6-cation-layer unsupported (101) slab of anatase TiO2 (space group I41/amd), Ta,N co-doped 2×1 cell, 1 Ta on Ti and 1 N on O per 39 Å² cell, bare, dopants in the outermost cation layer by LDA on r2SCAN+rVV10 geometries (remark: the same calculation in r2SCAN+rVV10 missed its lab check) -> segregation energy from the film center, negative if favorable -0.325 eV per Ta
free-standing (-111) slab of monoclinic (P21/c) Hf0.5Zr0.5O2 with 6 cation layers, Hf and Zr in alternate planes, bare, doped with 1 Ta for Hf and 1 N for O per 44 Å² cell, dopants in the second cation layer by one-shot HSE06 on r2SCAN+rVV10 orbitals and geometries (remark: the same calculation in r2SCAN+rVV10 missed its lab check) -> segregation energy from the film center, negative if favorable -0.199 eV per Ta
free-standing (001) slab of monoclinic (P21/c) HfO2 with 6 cation layers, Ta,N co-doped 2×1 cell, 1 Ta on Hf and 1 N on O per 53 Å² cell, bare, dopants in the outermost cation layer by one-shot HSE06 on r2SCAN+rVV10 orbitals and geometries (remark: the same calculation in r2SCAN+rVV10 missed its lab check) -> segregation energy from the film center, negative if favorable -0.670 eV per Ta